DFT results

surface reaction AlH3Cl(ads) + TaCl4(ads) → TaHCl4(ads) + AlH2Cl(ads) on Al-terminated Al3Ta(110) by harmonic transition-state theory on r2SCAN+rVV10//rev-vdW-DF2 (remark: the same calculation in rev-vdW-DF2 missed its lab check on barriers; a lower path, on which other bonds change too, may exist) -> log10 of the reverse reaction rate per site in s⁻¹ at unit coverages and 300 °C 6.1
Al(CH3)2Cl(ads) → Al(CH3)2(ads) + Cl(ads) on the Mo(321) surface by harmonic transition-state theory on RPBE//rev-vdW-DF2 (remark: it probably has a faster way to split; no saddle, as the path falls straight to the products) -> log10 of the reverse reaction rate per site in s⁻¹ at unit coverages and 300 °C 3.4, common logarithm of the reaction probability per molecule striking the surface from the gas at 300 °C 0.0
elementary step NiCl2* + H* → NiCl* + HCl* on Ni/Si-terminated NiSi(111) by harmonic transition-state theory on r2SCAN+rVV10//rev-vdW-DF2 (remark: the same calculation in rev-vdW-DF2 missed its lab check on barriers; the saddle is only one stage's, and another may be higher; DFT didn't follow the whole path) -> log10 of the reverse reaction rate per site in s⁻¹ at unit coverages and 300 °C 12.6
Cl atom transfer from adsorbed Nb(CH3)3Cl to the Si-terminated NbSi2(10-12) surface, leaving Nb(CH3)3* by harmonic transition-state theory on RPBE//rev-vdW-DF2 (remark: the surface itself rearranges; the barrier may be far too high, as the path may not begin at the reactant's lowest pose) -> log10 of the reverse reaction rate per site in s⁻¹ at unit coverages and 300 °C 2.0
MoSi2(10-11) surface reaction SiH3Br* → SiH2Br* + H* (hexagonal crystal structure, Si-terminated slab) by harmonic transition-state theory on RPBE//rev-vdW-DF2 (remark: the saddle is mainly another motion than the bond's breaking; further bonds break past the saddle) -> log10 of the reverse reaction rate per site in s⁻¹ at unit coverages and 300 °C 5.1, common logarithm of the reaction probability per molecule striking the surface from the gas at 300 °C -8.0
decomposition of adsorbed Mo(NH)Cl3 to adsorbed MoCl3 and NH over the Mo/N-terminated (001) surface of β-Mo2N by harmonic transition-state theory on optB88-vdW//rev-vdW-DF2 (remark: the same calculation in rev-vdW-DF2 missed its lab check on barriers; a much lower path may exist) -> log10 of the reverse reaction rate per site in s⁻¹ at unit coverages and 300 °C 4.3
the reaction RuO(C6H6)* → RuO* + C6H6* on Ru(10-15) by harmonic transition-state theory on optB88-vdW//rev-vdW-DF2 (remark: the same calculation in rev-vdW-DF2 missed its lab check on barriers) -> log10 of the reverse reaction rate per site in s⁻¹ at unit coverages and 300 °C 7.6
elementary step Al(C2H5)3Cl* + TiCl3* → Al(C2H5)2Cl* + Ti(C2H5)Cl3* on the Al-terminated (110) surface of γ-TiAl by harmonic transition-state theory on r2SCAN+rVV10//rev-vdW-DF2 (remark: the same calculation in rev-vdW-DF2 missed its lab check on barriers; the barrier may be too low, as DFT didn't follow the whole path; the slab's lower magnetic state isn't used) -> log10 of the reverse reaction rate per site in s⁻¹ at unit coverages and 300 °C 2.3
bond scission in SiI2OCH(CH3)2* giving CH3CH(CH3)O* and SiI2* on C49-TiSi2(021) terminated by Si atoms (lattice constants a < c < b) by harmonic transition-state theory on optB88-vdW//rev-vdW-DF2 (remark: the same calculation in rev-vdW-DF2 missed its lab check on barriers; an adsorbate has partly split) -> log10 of the reverse reaction rate per site in s⁻¹ at unit coverages and 300 °C 5.0
surface reaction SiCl3N(C(CH3)(NCH(CH3)2))(CH(CH3)2)(ads) → iPr-amd(ads) + SiCl3(ads) on CoSi2(111) with Si termination, iPr-amd: N,N'-diisopropylacetamidinate by harmonic transition-state theory on RPBE//rev-vdW-DF2 (remark: a lower path, on which other bonds change too, may exist) -> log10 of the reverse reaction rate per site in s⁻¹ at unit coverages and 300 °C -18.5, common logarithm of the reaction probability per molecule striking the surface from the gas at 300 °C -41.1
the reaction BC* → B* + C* on Si-terminated tetragonal WSi2(112) by harmonic transition-state theory on r2SCAN+rVV10//rev-vdW-DF2 (remark: the same calculation in rev-vdW-DF2 missed its lab check on barriers; an adsorbed atom has sunk below the surface; the surface itself rearranges) -> log10 of the reverse reaction rate per site in s⁻¹ at unit coverages and 300 °C 4.2
the reaction Al(N(CH3)2)2* + RhF6* → Al(N(CH3)2)2F* + RhF5* on Al/Rh-terminated RhAl(110) by harmonic transition-state theory on RPBE//rev-vdW-DF2 (remark: the path may rise further; only an estimate, as no saddle converged; further bonds break past the saddle) -> log10 of the reverse reaction rate per site in s⁻¹ at unit coverages and 300 °C -22.4
surface reaction BH2OC(CH3)(CHC(CH3)(O))_ads → acac_ads + BH2_ads on Ni(111), acac: acetylacetonate by harmonic transition-state theory on RPBE//rev-vdW-DF2 -> log10 of the reverse reaction rate per site in s⁻¹ at unit coverages and 300 °C 7.7, common logarithm of the reaction probability per molecule striking the surface from the gas at 300 °C -18.2
surface reaction TiI4(ads) + SiH3(ads) → TiI3(ads) + SiH3I(ads) on Si/Ti-terminated Ti5Si3(0001) by harmonic transition-state theory on RPBE//rev-vdW-DF2 (remark: its magnetic state may differ from rev-vdW-DF2's; the program warned about an electronic state; an adsorbate has partly split) -> log10 of the reverse reaction rate per site in s⁻¹ at unit coverages and 300 °C -4.7
reaction CH3C* → CH3* + C* on Sc/Si-terminated ScSi(010) (axes c < a < b) by harmonic transition-state theory on RPBE//rev-vdW-DF2 (remark: the program warned about an electronic state) -> log10 of the reverse reaction rate per site in s⁻¹ at unit coverages and 300 °C 3.6
conversion of adsorbed CH3CHCH2 and adsorbed oxygen into adsorbed CH2CHCH2 and adsorbed OH on Cu(111) by harmonic transition-state theory on rev-vdW-DF2 (remark: this method missed its lab check on barriers) -> log10 of the reverse reaction rate per site in s⁻¹ at unit coverages and 300 °C 7.7